{"compound": "Ir5Al6", "space_group": "Immm", "system": "(001) surface, 19.0 Å film", "method": "r²SCAN", "surface energy [J/m²]": 1.9}
{"compound": "orthorhombic HfW₂TiO₈", "space_group": "No. 44", "method": "r²SCAN", "atomic volume [Å³/atom]": 11}
{"compound": "monoclinic Hf₅S₇Se₃", "space_group": "No. 8", "system": "2D slab, 2-layer", "method": "rVV10", "EA [eV]": 5.2}
{"compound": "La2PbSnO6", "space_group": "R3", "system": "neutral La vacancy (site 2 of 2), 40-atom cell, from the pure elements", "method": "PBEsol", "formation energy E_f [eV]": 9.0}
{"compound": "trigonal Nb₃VN₄", "space_group": "No. 156", "system": "(112̄0) facet, 7.8 Å slab", "method": "r²SCAN", "surface energy [J/m²]": 1.4}
{"compound": "orthorhombic InCrO₃", "space_group": "No. 62", "system": "(100) facet, 8.0 Å slab", "method": "HSE06", "remark": "not the ground state", "surface energy [J/m²]": 1.6}
{"compound": "Sn3GeS4Se4", "system": "sheet", "method": "rev-vdW-DF2", "EA [eV]": 5.6}
{"compound": "tetragonal YbGa₂Al₂", "space_group": "No. 139", "method": "PBEsol", "near-Fermi-level density of states (DOS, window half-width ≈ 0.2 eV) [states/eV per atom]": 0.465}
{"compound": "tetragonal MgCuP", "space_group": "No. 129", "system": "(001) facet, 6.1 Å slab", "method": "mTASK", "EA [eV]": 0.6}
{"compound": "monoclinic Ga₆NAs₄Sb", "space_group": "No. 8", "system": "V_As× (site 2 of 4), cell size N_atoms = 36", "method": "LDA", "near-Fermi-level density of states (DOS, window half-width ≈ 0.4 eV) [states/eV per atom]": 0.137}
{"compound": "monoclinic CdZn₆O₇", "space_group": "No. 5", "system": "V_O× (site 3 of 4), 28-atom cell, chemical potentials of the pure elements", "method": "vdW-DF-cx", "remark": "doubtful: it includes the strain energy of another functional's geometry", "formation energy E_f [eV]": 4.4}
{"compound": "monoclinic Rb₂AgCl₇", "space_group": "No. 12", "system": "(100) facet, 10.0 Å slab", "method": "rev-vdW-DF2", "ionization potential (IP) [eV]": 6.1}
{"compound": "trigonal VPt₃Te₈", "space_group": "No. 164", "method": "SCAN+rVV10", "near-Fermi-level density of states (DOS, window half-width ≈ 0.4 eV) [states/eV per atom]": 0.457, "spin polarisation in the vicinity of the Fermi level [%]": 39.40, "maximum site-projected spin moment [μB]": 2.208}
{"compound": "Cu7Zn", "space_group": "Fm-3m", "system": "neutral Zn vacancy, 32-atom cell, Cu-rich", "method": "MS-PBEl", "remark": "doubtful: it includes the strain energy of another functional's geometry", "formation energy E_f [eV]": 1.2}
{"compound": "hexagonal Mg₃Y₃Rh₂Zn", "space_group": "No. 189", "method": "HSE06", "remark": "doubtful: it includes the strain energy of another functional's geometry", "formation enthalpy [eV/atom]": -0.6}
{"compound": "cubic NbCo₄Cu", "space_group": "No. 216", "system": "Ir_Co, 1 of 16 replaced", "method": "r²SCAN", "energy of substitution [eV]": -0.4}